Cs adatom on free-standing O-doped 1H-WSe2 monolayer (one upper-face Se replaced by O), where it lands from above, in a periodic sheet of 81 atoms / HSE06+rVV10 on r2SCAN+rVV10 geometries (remark: the spin state depends on the k-mesh) / highest filled level relative to the vacuum (on the atom's side): -3.08 eV / lowest empty level relative to the vacuum (on the atom's side): -2.84 eV
one Nb atom on free-standing monolayer 1T-PtSe2 with one Pt vacancy, where it lands from above, in a periodic sheet of 47 atoms / r2SCAN+rVV10 / highest filled level relative to the vacuum (on the atom's side): -4.50 eV / lowest empty level relative to the vacuum (on the atom's side): -4.24 eV
one scandium atom on an unsupported InSe monolayer with one selenium vacancy on the upper side, where it lands from above, in a periodic sheet of 63 atoms / HSE06+rVV10 on r2SCAN+rVV10 geometries / highest filled level relative to the vacuum (on the atom's side): -5.10 eV / lowest empty level relative to the vacuum (on the atom's side): -3.91 eV
In adatom on freestanding h-BN monolayer with a B vacancy, biaxially stretched by 4%, where it lands, in a periodic sheet of 71 atoms / HSE06+rVV10 on r2SCAN+rVV10 geometries / highest filled level relative to the vacuum (on the atom's side): -6.36 eV / lowest empty level relative to the vacuum (on the atom's side): -2.97 eV
one Nb atom on free-standing monolayer 1H-MoS2 with Nb in place of one Mo, where it lands, in a periodic sheet of 81 atoms / r2SCAN+rVV10 / highest filled level relative to the vacuum (on the atom's side): -4.35 eV / lowest empty level relative to the vacuum (on the atom's side): -4.05 eV
one Pb atom on free-standing monolayer 1H-MoSe2 with O in place of one Se of the upper face, where it lands from above, in a periodic sheet of 81 atoms / r2SCAN+rVV10 / highest filled level relative to the vacuum (on the atom's side): -4.20 eV / lowest empty level relative to the vacuum (on the atom's side): -3.92 eV
single Zr atom on freestanding monolayer 1H-MoTe2 with a V_Mo defect, where it lands, in a periodic sheet of 62 atoms / HSE06+rVV10 on r2SCAN+rVV10 geometries / highest filled level relative to the vacuum (on the atom's side): -4.50 eV / lowest empty level relative to the vacuum (on the atom's side): -3.84 eV
Y adatom on free-standing O-doped 1H-MoTe2 monolayer (one upper-face Te replaced by O), where it lands from above, in a periodic sheet of 63 atoms / r2SCAN+rVV10 / highest filled level relative to the vacuum (on the atom's side): -3.90 eV / lowest empty level relative to the vacuum (on the atom's side): -3.44 eV
one Cd atom on free-standing single-layer 1T-PtSe2 with one Pt atom removed, where it lands from above, in a periodic sheet of 47 atoms / HSE06+rVV10 on r2SCAN+rVV10 geometries / highest filled level relative to the vacuum (on the atom's side): -5.29 eV / lowest empty level relative to the vacuum (on the atom's side): -4.28 eV
lone rhenium atom on a free-standing one-layer 1T-HfSe2 membrane with two Se vacancies, one in each face and as near each other as possible, where it lands, in a periodic sheet of 46 atoms / HSE06+rVV10 on r2SCAN+rVV10 geometries / highest filled level relative to the vacuum (on the atom's side): -5.76 eV / lowest empty level relative to the vacuum (on the atom's side): -4.74 eV
one Pt atom on free-standing monolayer 1H-MoS2 with two S vacancies, one in each face and as close as they can be, at 4% biaxial tension, where it lands, in a periodic sheet of 79 atoms / r2SCAN+rVV10 / highest filled level relative to the vacuum (on the atom's side): -5.75 eV / lowest empty level relative to the vacuum (on the atom's side): -5.07 eV
one Sc atom on free-standing monolayer h-BN with a four-atom hole (one N and its three neighbours) whose 6 rim atoms each carry one H, where it lands, in a periodic sheet of 74 atoms / HSE06+rVV10 on r2SCAN+rVV10 geometries / highest filled level relative to the vacuum (on the atom's side): -3.67 eV / lowest empty level relative to the vacuum (on the atom's side): -1.76 eV
isolated Pb atom on a suspended pristine 1T-PtS2 monolayer, where it lands, in a periodic sheet of 48 atoms / r2SCAN+rVV10 (remark: the spin state depends on the k-mesh) / highest filled level relative to the vacuum (on the atom's side): -4.74 eV / lowest empty level relative to the vacuum (on the atom's side): -4.18 eV